Computed values

- BaAgBi0.733P0.267 [P6_3/mmc], chemically disordered alloy: r²SCAN+rVV10 enthalpy of mixing 20.2 meV per atom, interaction parameter of mixing Ω_mix 0.310 eV per shared site, calculated density 7.29 g cm⁻³, relative volume deviation from Vegard's law 0.5 %
- Mo0.5Cr0.5Si2 [P6_222], chemically disordered alloy: r²SCAN enthalpy of mixing 22.5 meV per atom, interaction parameter of mixing Ω_mix 0.271 eV per shared site, calculated density 5.76 g cm⁻³, relative volume deviation from Vegard's law 0.6 %
- ScV0.5P0.5O4 [I4_1/amd], chemically disordered alloy: r²SCAN enthalpy of mixing 4.3 meV per atom, interaction parameter of mixing Ω_mix 0.104 eV per shared site, calculated density 3.74 g cm⁻³, relative volume deviation from Vegard's law 0.0 %
- Cu0.75Ag2.25PSe4 [Pmn21], random alloy: r²SCAN enthalpy of mixing 12.0 meV per atom, interaction parameter of mixing Ω_mix 0.170 eV per shared site, calculated density 5.64 g cm⁻³, relative volume deviation from Vegard's law 0.4 %
- Mg0.75Zn0.25SiP2 [I-42d], chemically disordered alloy: r²SCAN enthalpy of mixing 9.7 meV per atom, interaction parameter of mixing Ω_mix 0.207 eV per shared site, calculated density 2.54 g cm⁻³, relative volume deviation from Vegard's law 0.1 %
- GdV0.25Al0.75O3 [Pnma], chemically disordered alloy: r²SCAN+U enthalpy of mixing 9.4 meV per atom, interaction parameter of mixing Ω_mix 0.251 eV per shared site, net spin magnetization 1.30 μ_B/atom, calculated density 7.41 g cm⁻³, relative volume deviation from Vegard's law 0.2 %
- Ti0.5Cr1.5GeC [P63/mmc], random alloy: r²SCAN enthalpy of mixing 5.0 meV per atom, interaction parameter of mixing Ω_mix 0.053 eV per shared site, calculated density 6.35 g cm⁻³, relative volume deviation from Vegard's law -0.5 %
- Ni3Si0.75Ga0.25 [Pm-3m], chemically disordered alloy: r²SCAN enthalpy of mixing -0.1 meV per atom, interaction parameter of mixing Ω_mix -0.002 eV per shared site, net spin magnetization 0.10 μ_B/atom, calculated density 8.43 g cm⁻³, relative volume deviation from Vegard's law 0.0 %
- Sn0.881Hf0.119O2 [P4_2/mnm], chemically disordered alloy: r²SCAN enthalpy of mixing 7.2 meV per atom, interaction parameter of mixing Ω_mix 0.206 eV per shared site, calculated density 7.19 g cm⁻³, relative volume deviation from Vegard's law 0.1 %
- Hf0.481Ti0.519Se2 [P-3m1], random alloy: r²SCAN+rVV10 enthalpy of mixing 12.9 meV per atom, interaction parameter of mixing Ω_mix 0.155 eV per shared site, calculated density 6.29 g cm⁻³, relative volume deviation from Vegard's law 0.4 %
- Y0.75Sr0.25B6 [Pm-3m], random alloy: r²SCAN enthalpy of mixing -5.4 meV per atom, interaction parameter of mixing Ω_mix -0.203 eV per shared site, calculated density 3.67 g cm⁻³, relative volume deviation from Vegard's law -0.2 %
- V2O4.875Te0.125 [Pmmn], random alloy: r²SCAN+rVV10 (remark: The cell didn't keep the structure that is given, since its atoms moved up to 2.7 Å from their sites, so its values are those of a distorted form) enthalpy of mixing -5.1 meV per atom, interaction parameter of mixing Ω_mix -0.295 eV per shared site, calculated density 3.71 g cm⁻³, relative volume deviation from Vegard's law -1.4 %
- W0.25Fe0.75 [Im-3m], random alloy: r²SCAN enthalpy of mixing 124.3 meV per atom, interaction parameter of mixing Ω_mix 0.663 eV per shared site, net spin magnetization 1.71 μ_B/atom, calculated density 11.49 g cm⁻³, relative volume deviation from Vegard's law -0.3 %
- Sb0.75Bi0.25 [R-3m], chemically disordered alloy: r²SCAN+rVV10 enthalpy of mixing 4.3 meV per atom, interaction parameter of mixing Ω_mix 0.023 eV per shared site, calculated density 7.44 g cm⁻³, relative volume deviation from Vegard's law 0.7 %
- BaCo0.25Mg0.75F4 [Cmc21], random alloy: r²SCAN+U enthalpy of mixing 0.5 meV per atom, interaction parameter of mixing Ω_mix 0.016 eV per shared site, calculated density 4.67 g cm⁻³, relative volume deviation from Vegard's law 0.0 %
- Cd0.886Mg0.114Se [P63mc], random alloy: r²SCAN+rVV10 enthalpy of mixing 1.1 meV per atom, interaction parameter of mixing Ω_mix 0.022 eV per shared site, calculated density 5.35 g cm⁻³, relative volume deviation from Vegard's law 0.0 %